With DFT (r2SCAN), we obtain for Na2WO4 in #15 a formation energy of -2.3 eV/atom. In experiments on Na2WO4 (Fd-3m), the formation enthalpy is -1547 kJ/mol.
Calculations on Ir2FeGa in #225 with DFT-PBEsol yield a phonon-limited resistivity at 300 K along the best direction of 7.21 μΩ cm, a mean spin polarisation of a current that phonons alone scatter of 95 %, a size of the mean spin polarisation of a current that phonons alone scatter of 95 % and a largest spin polarisation along any direction of a current that phonons alone scatter of 95 %.
With DFT (r2SCAN), we obtain for RePdAl2 in #225 a net magnetic moment of 0.0 μB/atom.
Calculations on MgPtP in #216 with DFT (r2SCAN) yield a formation energy of -0.6 eV/atom.
Calculations on ScNiP in #187 with DFT (r2SCAN) yield a density of 5.03 g/cm³, an energy above competing phases of 25 meV/atom, a cohesive energy of 5.28 eV/atom and a states at Fermi level of 0.46 per eV per atom.
Calculations on AgPbF3 in #161 with r2SCAN, of the electrons alone, at long wavelengths yield a refractive index of 1.902 and a birefringence of 0.129.
With r2SCAN+rVV10, for the best-conducting or the mean polarisation, we obtain for Sr2NiCu3Ga2 in #160 (wavelength: 633, thickness: 10) (remark: above a zero of ε1 at 3.58 eV that is too damped to count) an energy of the lowest plasmon for the best-conducting or the mean polarisation of 11.71 eV.
Calculations on YIO4 in Cmcm with hybrid DFT (HSE06) yield a calculated least direct gap of 4.93 eV and a calculated band gap with spin-orbit coupling of 4.76 eV.